r2SCAN gives GaSc3N4 (C2/m) a computed Eg of 0.98 eV.